Simulation summary

Calculations on CrMo5Ge2 (space group P-4m2) with DFT-r2SCAN yield a mass density of 9.642 g cm⁻³, a nearest-neighbor distance averaged over all atoms of 2.496 Å, a lattice constant a of 4.911 Å, a c-axis lattice parameter of 4.835 Å, an average distance from Cr to its 14 nearest neighbors of 2.837 Å and an average distance from Mo to its 14 nearest neighbors of 2.839 Å.
With TM, we obtain for the (010) FePt3Ga surface (space group No. 15) (film 21.7 angstroms in thickness) a net magnetization of 0.7 Bohr magnetons per atom.
With DFT-r2SCAN, we obtain for Fe_Cu in lanthanum cuprate (space group No. 64) (1/4 substitution) an energy of substitution of -1.5 eV.
With DFT-PBEsol, we obtain for the (100) CoNi2Au3Sn6 surface (space group No. 12) (film 12.7 angstroms in thickness) a calculated electronic band gap of 0.0 eV.
Calculations on the (10-11) mu-phase Ta7Ni6 surface (film 12.5 angstroms in thickness) with HISS (remark: doubtful: it includes the strain energy of another functional's geometry) yield an E_surf of 3.1 J/m^2.
Calculations on an ultrathin sheet of MnCoSe2 (space group No. 115) (4-layer) with r2SCAN+rVV10 (remark: doubtful: the run may have ended in a false, metastable or unconverged electronic or spin state) yield a work function of 5.2 eV.
Calculations on neutral Nb_Ti in TiNbSi2As2 (space group No. 99) (24-atom simulation cell) with SCAN yield a density of states within about 0.4 eV of the Fermi energy of 0.271 states/eV per atom.
With DFT-r2SCAN, we obtain for SrPdSi3 (space group No. 107) a calculated electronic band gap of 0.0 eV.
With PET-OMat-S (machine-learned potential), we obtain for Bi substituting for Y in Y2HfN3 (space group I4/mmm) (1 in 10) an energy of substitution of 5.9 eV.
Calculations on cubic perovskite BaMoO3 with PBEsol+DMFT yield a max. long-lived d moment (PM state) of 0.484 μB and a largest unscreened (instantaneous) d-shell local moment of 1.792 μB.
With DFT (LDA), we obtain for the (010) RbK2Cl3 surface (space group No. 71) (film 12.7 angstroms in thickness) a valence band maximum below the vacuum level of 6.3 eV.
Calculations on neutral Bi_In (site 2 of 2) in In3BiTe4 (space group No. 139) (32-atom supercell, referenced to the pure elements) with DFT-PBEsol yield a formation energy of 0.3 eV.